First-principles data

Calculations on a sheet of WMo2S6 (Cm) (1 layer) with PBE+D3(BJ) yield an ionization potential (IP) of 5.84 eV. Calculations on the (11-20) Al4P2AsSb surface (#160) (film thickness 8.0 Å) with HSEsol yield an ionization potential (IP) of 5.61 eV. Calculations on the (0 0 1) β-stannous fluoride surface (film thickness 12.4 Å) with GGA-PBE yield an ionization potential (IP) of 5.43 eV. Calculations on the (11-20) Al2AsBi surface (#156) (film thickness 8.6 Å) with AM05 yield an ionization potential (IP) of 4.52 eV. Calculations on the (11-20) Ge2SiC surface (#160) (film thickness 3.5 Å) with DFT-LDA yield an ionization potential (IP) of 5.03 eV. Calculations on the (0 0 1) α-cristobalite silica surface (film thickness 8.9 Å) with LAK yield an ionization potential (IP) of 8.47 eV. When SiO2 (amorphous) is measured, the ionisation energy is 9.4 eV. Calculations on the (0 1 0) Rh2O3(II)-type indium oxide surface (film thickness 11.0 Å) with PBE0@PBE yield an ionization potential (IP) of 8.05 eV. As measured, In2O3 (Ia-3) has an ionisation energy of 8.15 eV. Calculations on the (1 1 0) ordered Ge0.5Si0.5O2 surface (#20) (film thickness 15.0 Å) with GGA-PBEsol yield an ionization potential (IP) of 8.29 eV. Calculations on the (0 1 0) Ba2LaTaO6 surface (#12) (film thickness 9.2 Å) with GGA-PBEsol yield an ionization potential (IP) of 4.74 eV. Calculations on a 2D sheet of α-arsenic triselenide (3 monolayers) with r2SCAN+D3(BJ) yield an ionization potential (IP) of 5.56 eV. With BLYP, we obtain for the (1 1 0) BC8 germanium surface (7.4 Å film with H-terminated surfaces) an ionization potential (IP) of 4.29 eV. Calculations on a sheet of SnGeSb4Te8 (P2/m) (2 layers) with HSE06@PBE yield an ionization potential (IP) of 4.66 eV. Calculations on the (1 1 0) surface plane of hieratite (potassium hexafluorosilicate) (film thickness 11.4 Å) with GGA-PBE yield an ionization potential (IP) of 8.24 eV. With GGA-PBE, we obtain for the (010) surface of TaVO5 (P21/m) (3.7 Å film) an ionization potential (IP) of 6.94 eV. With vdW-DF2, we obtain for a sheet of MoSe2 (under -1% of biaxial strain in its plane) an ionization potential (IP) of 5.62 eV. With HSE, we obtain for the (10-10) Sc2InGaO6 surface (#164) (film thickness 11.7 Å) an ionization potential (IP) of 6.33 eV. With GGA-PBE, we obtain for the (11-20) ordered InAs0.75Sb0.25 surface (#156) (film thickness 6.7 Å) an ionization potential (IP) of 5.05 eV. With GGA-PBEsol, we obtain for the (11-20) ordered In0.5Ga0.5As surface (#156) (film thickness 10.5 Å) an ionization potential (IP) of 5.04 eV. Calculations on the (1 0 0) Ge2Si surface (#12) (5.9 Å film with H-terminated surfaces) with r²SCAN yield an ionization potential (IP) of 4.70 eV. With LAK, we obtain for the (0 0 1) B1 strontium oxide surface (film thickness 7.8 Å) an ionization potential (IP) of 3.86 eV. With GGA-PBEsol, we obtain for the (100) surface of Si3C (Pmn21) (6.7 Å film) an ionization potential (IP) of 4.73 eV. With GGA-PBEsol, we obtain for the (11-20) ZnSnAsSb surface (#160) (film thickness 10.6 Å) an ionization potential (IP) of 4.85 eV. Calculations on a 2D sheet of ordered ZrSe1.5S0.5 (#8) (1-layer) with DFT-LDA yield an ionization potential (IP) of 5.79 eV. With HSE06@PBE, we obtain for the (0001) surface of beta-Si3N4 (P63/m) (5.8 Å film) an ionization potential (IP) of 7.01 eV.